DFT results

ordered In₂.₅Ga₀.₅S₄ (I4̄) by r2SCAN -> electronic DOS in a window of about ±0.4 eV centered on the Fermi energy 0.251 states/eV per atom
Pt₄VTa₃ (I4/mmm) by r2SCAN+SOC -> electronic DOS in a window of about ±0.4 eV centered on the Fermi energy 0.605 states/eV per atom, formation energy referenced to the P4/mmm phases of VPt and TaPt 5.324 meV atom⁻¹
ReWMoS₅Te (Cm) by rVV10 -> electronic DOS in a window of about ±0.4 eV centered on the Fermi energy 0.356 states/eV per atom, modulus of rigidity (Hill average) 27.00 GPa, VRH Young's modulus 68.16 GPa, highest zone-center phonon frequency of the computed cell 395.4 1/cm, formation energy referenced to the Cm phases of Mo₂ReS₅Te and W₂ReS₅Te -7.349 meV atom⁻¹, Poisson's ratio (Voigt–Reuss–Hill average) 0.262
Y₆C₂NO₃ (C2/m) by HSE06 -> electronic DOS in a window of about ±0.4 eV centered on the Fermi energy 0.122 states/eV per atom, formation energy referenced to the R3̄m phases of Y₂NO and Y₂CO -34.75 meV atom⁻¹